First-principles data

ReB2-type MnB2 [P63/mmc]; r2SCAN meta-GGA; D_calc: 5.53 g/cm^3; cohesion energy: 5.44 eV/atom; Fermi-level density of states: 0.231 per eV per atom; vs expt.: MnB2 (hexagonal, P6/mmm): density 5.3 g/cm³ (298 K)
zinc nickel telluride Zn3NiTe5 [P3, no. 143]; r²SCAN+rVV10; magnetic moment per atom: 0.00 μB per atom
potassium gallium telluride KGaTe2 [I-42d, no. 122]; HSE06 hybrid DFT; theoretical Eg (direct): 2.20 eV; theoretical Eg^SOC: 2.04 eV; D_calc: 4.08 g/cm^3; formation energy with respect to competing phases: 35 meV/atom
InSiS [P-3m1, no. 164]; r²SCAN+rVV10; ΔHf: -0.45 eV/atom
Bi2TeSe5 [Pm, no. 6]; r²SCAN+rVV10; magnetic moment per atom: 0.00 μB per atom
strontium platinum germanide Sr2PtGe [Amm2, no. 38]; r²SCAN+rVV10; shear elastic modulus: 18 GPa; tensile modulus: 47 GPa
Nb3WC4 [Pmmn]; DFT (PBEsol); D_calc: 9.86 g/cm^3; formation energy with respect to competing phases: 75 meV/atom; Fermi-level density of states: 0.35 per eV per atom
barium titanium arsenide BaTiAs2 [I-4m2, no. 119]; r2SCAN meta-GGA; ΔHf: -0.99 eV/atom